formula & space group & system & theory & DOS near EF (about ±0.4 eV) [states/eV per atom] \\
\hline
Ge₃SiC & C2/m & neutral germanium vacancy (V_Ge) (next to 1 C), 30-atom simulation cell & vdW-DF3-opt1 & 0.217 \\